- tetragonal Hf4RuCu (No. 123): r2SCAN (remark: metallic, and in good metals electrons carry most of the heat) bulk over shear modulus 2.08, longitudinal sound speed 4.20 km/s, transverse sound speed 2.27 km/s, mean sound speed 2.54 km/s, Debye temperature 285 K, minimum lattice thermal conductivity 0.69 W/(m K)
- monoclinic CaZnAs (No. 12): HSE06 calculated least direct gap 0.95 eV, calculated band gap with spin-orbit coupling 0.26 eV
- tetragonal La3YCu2O8 (No. 99): r2SCAN+U net magnetic moment 0.00 μB per atom
- monoclinic BaPd3P2 (No. 12): r2SCAN nearest neighbours (Pd–P) 2.32 Å, nearest neighbours (Ba–P) 3.31 Å